- P for Si in plane 5 (site 4, with 4 Si as neighbours) at a contact of amorphous Ti0.50Si0.50 on Si, sample 14: r2SCAN (our DFT code, on VASP's structure) ΔE_seg (bulk reference) -0.08 eV, electron SBH shift -0.636 eV
- Sb replacing Ge in layer 3 at an amorphous Ti0.33(Si,Ge)0.67 contact to Si0.5Ge0.5 (sample 4, site 4, nearest neighbours: 1 Ti, 1 Ge, 3 Si): HSE06 + spin-orbit coupling ΔE_seg (bulk reference) -0.44 eV, electron SBH shift -0.244 eV
- a-Ti0.33(Si,Ge)0.67/Si0.5Ge0.5 junction (sample 3) with one Ge atom of the amorphous film (site 5, next to 3 Ti and 2 Si) replaced by As: HSE06 + spin-orbit coupling ΔE_seg (bulk reference) -1.33 eV, electron SBH shift 0.02 eV
- Ga for Ge in plane 3 (site 4, with 2 Ge and 2 Si as neighbours) at a contact of amorphous Ti0.50(Si,Ge)0.50 on Si0.5Ge0.5, sample 1: HSE06 + spin-orbit coupling ΔE_seg (bulk reference) -0.61 eV, electron SBH shift 0.642 eV
- substitutional B on Si site 1 (2 Ge and 2 Si neighbors) in layer 3 of the a-Ti0.62(Si,Ge)0.38/Si0.5Ge0.5 interface (sample 1): HSE06 + spin-orbit coupling ΔE_seg (bulk reference) -0.33 eV, electron SBH shift 0.471 eV
- Si/amorphous Ti0.50Si0.50 interface (sample 6) with Ga in place of Si at site 1 of layer 1 (neighboring atoms: 2 Ti and 4 Si): HSE06 + spin-orbit coupling ΔE_seg (bulk reference) -1.02 eV, electron SBH shift 0.165 eV
- As for Si in plane 3 (site 4, with 4 Si as neighbours) at a contact of amorphous Ti0.50Si0.50 on Si, sample 26: r2SCAN (our DFT code, unrelaxed, k points: 2) ΔE_seg (bulk reference) -0.15 eV, electron SBH shift -0.228 eV
- sample 26 of the contact of amorphous Ti0.50Si0.50 on silicon with Si replaced by B at plane 5, site 1 (4 Si neighbours): r2SCAN (VASP, relaxed) ΔE_seg (bulk reference) -0.63 eV, electron SBH shift 0.825 eV, change in volume relative to the undoped structure -12.1 Å^3
- substitutional P on Si site 1 (2 Ge and 2 Si neighbors) in layer 1 of the a-Ti0.33(Si,Ge)0.67/Si0.5Ge0.5 interface (sample 2): HSE06 (VASP, unrelaxed, k points: 2) ΔE_seg (bulk reference) -0.99 eV, electron SBH shift -0.334 eV
- As for Si in plane 2 (site 2, with 1 Co and 4 Si as neighbours) at a contact of amorphous Co0.50Si0.50 on Si, sample 1: r2SCAN (our DFT code, on VASP's structure, k points: 4) ΔE_seg (bulk reference) -0.65 eV, electron SBH shift -0.140 eV
- S for Si in plane 3 (site 2, with 1 Ge and 3 Si as neighbours) at a contact of amorphous Ti0.50(Si,Ge)0.50 on Si0.5Ge0.5, sample 13: HSE06 + spin-orbit coupling ΔE_seg (bulk reference) -1.93 eV, electron SBH shift -0.680 eV
- Si/amorphous Ti0.50Si0.50 interface (sample 10) with Sn in place of Si at site 2 of layer 1 (neighboring atoms: 2 Ti and 2 Si): r2SCAN (our DFT code, unrelaxed, k points: 2, spin orbit: False) ΔE_seg (bulk reference) -0.91 eV, electron SBH shift -0.006 eV
- Al for Ge in plane 3 (site 4, with 3 Ge and 1 Si as neighbours) at a contact of amorphous Ti0.62(Si,Ge)0.38 on Si0.5Ge0.5, sample 2: r2SCAN (our DFT code, on VASP's structure, k points: 4) ΔE_seg (bulk reference) -0.5 eV, electron SBH shift 0.423 eV
- sample 4 of the contact of amorphous Ni0.50Si0.50 on silicon with Si replaced by Al at plane 2, site 3 (4 Si neighbours): r2SCAN (our DFT code, on VASP's structure) ΔE_seg (bulk reference) -0.19 eV, electron SBH shift 0.188 eV
- substitutional Sb on Si site 1 (1 Ti and 3 Si neighbors) in the film of the amorphous Ti0.50Si0.50/Si contact (sample 4): HSE06 + spin-orbit coupling ΔE_seg (bulk reference) -0.82 eV, electron SBH shift 0.045 eV
- wide sample 3 of an amorphous Ti0.50Si0.50 contact on Si with Al at interstitial site 1 of the film (neighbours: 2 Ti, 6 Si): HSE06 (VASP, unrelaxed, k points: 2) ΔE_seg (bulk reference) 0.45 eV, electron SBH shift 0.004 eV
- Se for Si in plane 2 (site 2, with 2 Ti and 3 Si as neighbours) at a contact of amorphous Ti0.50Si0.50 on Si, sample 14: r2SCAN (VASP, relaxed, force limit: 0.01) ΔE_seg (bulk reference) -2.02 eV, electron SBH shift 0.237 eV, change in volume relative to the undoped structure 14.4 Å^3
- Se substituting for Ge in plane 5 (site 8, 1 Ge and 3 Si neighbors) at the a-Ti0.50(Si,Ge)0.50/Si0.5Ge0.5 interface, wide sample 3: r2SCAN (VASP, relaxed) ΔE_seg (bulk reference) -0.6 eV, electron SBH shift -0.551 eV, change in volume relative to the undoped structure 4.92 Å^3
- Sb for Si in plane 2 (site 1, with 4 Si as neighbours) at a contact of amorphous Pt0.50Si0.50 on Si, sample 4: HSE06 + spin-orbit coupling ΔE_seg (bulk reference) -1.14 eV, electron SBH shift -0.407 eV
- sample 3 of the contact of amorphous Co0.50Si0.50 on silicon with Si replaced by B at plane 4, site 1 (4 Si neighbours): HSE06 + spin-orbit coupling ΔE_seg (bulk reference) -0.41 eV, electron SBH shift 0.930 eV
- S in a void of the film (site 3, with 1 Hf and 5 Si as neighbours) at a contact of amorphous Hf0.50Si0.50 on Si, sample 4: r2SCAN (our DFT code, on VASP's structure, k points: 4, spin orbit: False) ΔE_seg (bulk reference) -2.97 eV, electron SBH shift -0.092 eV
- Ge-site In impurity in the amorphous overlayer of the Ti0.50(Si,Ge)0.50/Si0.5Ge0.5 contact (wide sample #4, site #15, neighbors Ti ×5, Ge ×2, Si ×2): r2SCAN (VASP, unrelaxed, cutoff ev: 420, datasets: semicore, spin orbit: False) ΔE_seg (bulk reference) -0.17 eV, electron SBH shift 0.004 eV
- sample 2 of the contact of amorphous Ti0.33Si0.67 on silicon with Si replaced by In at plane 2, site 1 (4 Si neighbours): HSE06 + spin-orbit coupling ΔE_seg (bulk reference) -0.63 eV, electron SBH shift 0.037 eV
- substitutional Sn on Si site 1 (2 Ge and 2 Si neighbors) in layer 1 of the a-Ti0.33(Si,Ge)0.67/Si0.5Ge0.5 interface (sample 2): HSE06 (VASP, unrelaxed) ΔE_seg (bulk reference) -0.17 eV, electron SBH shift -0.022 eV